Simulation summary

Formula & Symmetry & System & Method & Remark & Surface energy γ [J m⁻²] \\
\hline
Sc3SiTe2 & C2/m & (010) surface, 6.0 Å film & r²SCAN+SOC & doubtful: it includes the strain energy of another functional's geometry & 1.46 \\